crystal & system & functional & remark & result \\
\hline
N on O's site in amorphous In-Ga-Zn oxide (In:Ga:Zn = 2:2:1) & at an O site originally bonded to Ga at 1.85 Å, Ga at 1.86 Å, In at 2.25 Å & DD-PBE0 & a learned potential made the glass; not checked against measurements, and a related check on crystals missed; a single hole may be bound too weakly; one site in one model & effective correlation energy U 0.65 eV \\
clean Si0.5Ge0.5(001)-2×1 & band of the Si-H stretch of SiH bonded to Ge and two Si (one mode per cell) at the reacting site after the step AsH3(g) → AsH2* + H* (at the two atoms of one dimer (bare Si and bare Si)), 2.5 nm² cell & rev-vdW-DF2 & the product may have lower forms & vibrational frequency in the harmonic approximation 2080 cm-1 \\
a-InZnO (In:Zn = 1:5) & Zn atom (neighbours O at 1.92, 1.99 and 2.06 Å; nearest metal Zn at 2.99 Å; 1.9 Å from the defect) at an O vacancy (charge +1; the missing O was bonded to 4 Zn; nearest metals Zn at 1.8 Å, Zn at 1.9 Å, Zn at 2.0 Å, Zn at 2.5 Å and Zn at 3.2 Å) & HSE06 on r2SCAN geometries & not checked against measurements; a learned potential made the glass; the isotropic part lacks core polarization; this form is never the stable one in HSE06 & contact hyperfine coupling to the Zn-67 nucleus 128 MHz; ⁶⁷Zn HFC tensor principal value of least magnitude 119 MHz; ⁶⁷Zn hyperfine tensor eigenvalue of second-largest magnitude 121 MHz; zinc-67 principal hyperfine parameter A of largest magnitude 142 MHz \\
alpha-Al$_2$O$_3$ & F dopant on an O site (FO), in its lowest form at each charge & DD-r2SCAN & not checked against measurements & (+/-) transition level above the valence band 8.90 eV; pressure coefficient of the (+1/-1) charge transition level with respect to the valence band edge 18 meV/GPa; shift per unit pressure of the (+1/-1) trap depth measured from the conduction band edge, E$_C$ − E$_T$ 32 meV/GPa \\
gaseous GeCl(NH2)2 & name: diamidochlorogermanium & ωB97M-V without VV10//ωB97X-D3(BJ) & not checked against measurements & mean static electronic polarizability volume α′ 10.1 Å3 \\
wurtzite GaN with Gd on 33.3% of the cation sites & (0001) film at -1% biaxial strain, one quasi-random Ga32Gd16N48 cell, single domain & LDA & not checked against measurements & elastic stiffness constant C$_{11}$ 229 GPa; elastic stiffness constant C$_{12}$ 128 GPa; elastic stiffness constant C$_{13}$ 126 GPa; elastic stiffness constant C$_{33}$ 237 GPa; elastic stiffness constant C$_{44}$ 50 GPa \\
transition state of the gas-phase silylation Si(CH3)3(N(CH3)2) + SiH4 → CH3Si(CH3)2SiH3 + HN(CH3)2 & singlet path & ωB97X-D3(BJ) & - & unsigned imaginary frequency ν$_i$ 158 cm-1; Σq_Hirshfeld (atoms of reactant 1) 0.33 e \\
single Au atom on suspended h-BN monolayer with a tetravacancy centred on one N whose 6 edge atoms are each terminated by one H & where it lands, in a periodic sheet of 74 atoms & r2SCAN+rVV10 & - & highest occupied level relative to vacuum on the atom side -5.59 eV; lowest unoccupied eigenvalue aligned to the electrostatic vacuum potential on the atom's side -4.22 eV \\
gaseous CMe2 & name: dimethylcarbon & ωB97M-V without VV10//ωB97X-D3(BJ) & a ground state's spin is unsure & permanent electric dipole moment 2.13 D \\
PH3 adsorbed on amorphous SiO2 with 2.1 OSiMe3 and 2.1 OH per nm² & coverage 0.69 per nm², intact & r2SCAN+rVV10 & one small patch, and a learned potential made the glass; the surface is metastable, as it has a lower form & shortest nonbonded P···O distance between adsorbate P and surface O 3.38 angstrom; largest change in P–H bond distance upon adsorption -0.003 angstrom \\
dissociation of adsorbed MoOCl$_3$ into adsorbed MoOCl$_2$ and Cl on Mo(110) & - & harmonic transition-state theory on rev-vdW-DF2 & this method missed its lab check on barriers; it probably has a faster way to split & log10 of the forward rate constant in s⁻¹ at 200 °C 10.3; log10 of the forward rate constant in s⁻¹ at 300 °C 10.6; log10 of the forward rate constant in s⁻¹ at 400 °C 10.9; log10 k$_b$ (s⁻¹ per site, unit coverages) at 300 °C 7.4; log10 of the reaction probability per incident gas molecule at 300 °C 0.0 \\
third transition state in the aqueous cleavage of the Si-Si bond of SiH3-SiH3 (a cluster model of silicon) by HO2⁻ (keeping its O-O bond) & 3 further explicit waters, etchant at 1 mol/L, associative path; at this point: 2 H transfers & B3LYP-D4/C-PCM & - & Si–Si distance to the leaving group 4.035 angstrom; imag. freq. (abs. value) 1181 cm-1 \\
aqueous [Sr(NH3)(H2O)8]²⁺ & tricapped trigonal prismatic, singlet & B3LYP-D4/C-PCM with no outer waters & - & maximum harmonic frequency ω$_{max}$ 3851 cm-1 \\
B2H6 adsorbed on bare anatase TiO2(101) & coverage 0.86 per nm², intact & RPBE-D3//r2SCAN+rVV10 & not checked against measurements & ΔE$_{ads}$ (negative means binding) -0.41 eV \\
polar orthorhombic (Pca21) ZrO2 with Gd on 6.25% of the cation sites, Ga on 6.25% of the cation sites and compensating vacancies on 3.12% of the O sites & stress-free, one quasi-random Zr28Gd2Ga2O62 cell, single domain, axis 1 the long one and 3 along the polarization as counted from fluorite & HSE & not checked against measurements & elastic stiffness constant C$_{44}$ 68 GPa; elastic stiffness constant C$_{55}$ 26 GPa; elastic stiffness constant C$_{66}$ 82 GPa \\
fcc Cu asymmetric Σ75 grain boundary (3 $\bar{4}$ 0)/(2 $\bar{1}$1 10) (52.2°) with interstitial S & site ranked 45 of 62 from the most stable by a learned potential, 1.04 solute atoms per nm² & GGA-PBEsol & not checked against measurements; the solute changed the boundary's structure & energy of segregation from the most favorable bulk Cu site (negative for exothermic segregation) -0.22 eV \\
aqueous half-reaction [Ru(NH3)6]³⁺ + e⁻ ⇌ [Ru(NH3)6]²⁺ & - & PBE0-D3(BJ)/SMD//B3LYP-D4 with no outer waters and a literature proton hydration energy & the same calculation in ωB97M-V/SMD missed its lab check; the method's mean absolute error on like measurements is 0.38 V & standard-state reduction potential referenced to SHE 0.07 V \\
a-InGaZnO$_4$ at a low density of 4.75 g/cm³ & H atom (of a hydroxyl; nearest O at 0.973 and 2.43 Å; its O has Ga at 1.92 Å (which has 4 O), In at 2.15 Å (5 O)) at interstitial H (charge +1; as a hydroxyl; nearest metals Ga at 2.6 Å, In at 2.8 Å, Ga at 2.9 Å, Zn at 3.0 Å and Zn at 3.4 Å) & LAK on r2SCAN geometries & such values missed their lab check, which had only other elements; a learned potential made the glass & quadrupolar coupling C_Q(²H) 0.277 MHz; quadrupole asymmetry parameter η 0.02 \\
a Si dangling bond (backed by three C) near the interface of Al2O3 on 4H-SiC(0001) & 0.9 Å into the 4H-SiC from interface 1, the Si face, (0001), of 4H-SiC against Al2O3, total charge +1, reaction: Si-H + H on an anion → bare Si + H2 & HISS & one path at one site in one model; the end was held apart, and is no minimum; the H2 is bound to the site; a doubtful saddle; no saddle lies above both ends; the same calculation in HSE06 missed its lab check & reverse barrier 0.00 eV \\
the gas-phase dissociation ZrCpCl3⁺ → ZrCl3⁺ + Cp & - & ωB97M-V//ωB97X-D3(BJ) & not checked against measurements & E$_{diss}$ at 0 K 2.80 eV \\
amorphous phase of In-Ga-Zn-O with 10:1:1 cation stoichiometry & In atom (bonded to 5 O at 2.05 to 2.26 Å), defect-free, quenched sample 2 & LAK on r2SCAN geometries & such values missed their lab check, which had only other elements; a learned potential made the glass & nuclear quadrupole interaction constant C_Q(¹¹⁵In) -229 MHz \\
neutral Y atom interacting with a neutral W atom in vacuum & lowest electronic state found, spin-unrestricted & scalar-relativistic MP2 & less sure, as one determinant describes the pair poorly; unlike r2SCAN's & net number of unpaired electrons at 2 Å 1 \\
amorphous phase of In-Ga-Zn-O with 3:1:1 cation stoichiometry & O atom (bonded to 2 In and 1 Ga; 3.26 Å from the defect) at an O vacancy holding one H (charge -1; as H on metal; the missing O was bonded to 2 In and 1 Zn; nearest metals Ga at 1.1 Å, Zn at 1.8 Å, Zn at 2.0 Å, In at 3.3 Å and Zn at 3.4 Å) & LAK on r2SCAN geometries & such values missed their lab check; a learned potential made the glass; it may ionize in a larger cell; metals trap two of the electrons, and in HSE06 such forms are almost never as stable as charge +1 & ¹⁷O quadrupole coupling constant (C_Q) -3.49 MHz \\
a-GaZnO (Ga:Zn = 2:1) & O vacancy (charge +1; the missing O was bonded to 3 Ga; nearest metals Ga at 1.8 Å, Ga at 1.9 Å, Ga at 2.7 Å, Ga at 3.4 Å and Zn at 3.4 Å) & r²SCAN & not checked against measurements; a learned potential made the glass; this form is never the stable one in HSE06 & overall ESR hyperfine broadening from In, Ga and H nuclei (standard deviation σ) 71.0 mT; RMS field spread σ$_B$ of the whole In, Ga and H EPR hyperfine pattern about its center of gravity (largest single-nucleus contribution excluded) 45.3 mT; participation ratio P of the spin distribution (~170-atom cell, whole cell = 1) 0.049 \\